compound, case, functional, remark, electric quadrupole coupling constant C_Q of the O-17 nucleus [MHz]
a-InGaZnO₄, "O atom (bonded to 3 In and 1 Zn at 2.08 to 2.21 Å), quenched sample no. 5, free of defects", HSE06 on r2SCAN geometries, such values missed their lab check; a learned potential made the glass, 3.38